Computed values

r²SCAN+rVV10 gives Ti3S2Se3Te (P3m1) (+1.8% shear strain between [11-20] and [1-100]) a lowest optical phonon at the zone centre (negative if imaginary) of 23.41 cm⁻¹. PET-OMAD-S (machine-learned potential) gives Sn2CdPbSe4 (P2/m) a lowest optical phonon at the zone centre (negative if imaginary) of 33.36 cm⁻¹.